Calculated properties

formula; system; theory; remark; pre-reaction adsorption energy (negative = favorable) [eV]
α-cristobalite SiO2(101) at a single-silanol coverage of 4.9 groups/nm²; etch step (*O)3SiBr + HCl(g) → (*O)2SiBrCl + *OH (HCl breaking the Si-O back bond), 1.63 nm² cell; rev-vdW-DF2//r²SCAN+rVV10; not checked against measurements; -0.42